Calculated properties

According to r2SCAN, CuIrO3 in No. 10 has a formation energy of -0.80 eV per atom. According to HSE06, GeO2 in P21/c has a formation energy of -1.67 eV per atom. As measured, GeO2 (phase not stated) has a formation enthalpy of -2.004 eV/atom (298 K).